When Y2MgAl (space group P4/mmm, No. 123) is calculated with optB88-vdW, the formation energy is -0.30 eV atom⁻¹.

We ran MS-B86bl on HfAu (space group P4/nmm, No. 129) and found that its formation energy is -0.63 eV atom⁻¹.

When BaSn2O3 (space group Imma, No. 74) is calculated with SevenNet-l3i5 (machine-learned potential) (remark: doubtful: it relaxed to a cell whose proportions differ from the given one's by over 8%), the formation energy is -1.79 eV atom⁻¹.

We ran LDA on Zr6N2O (space group P-31m, No. 162) and found that its formation energy is -1.67 eV atom⁻¹.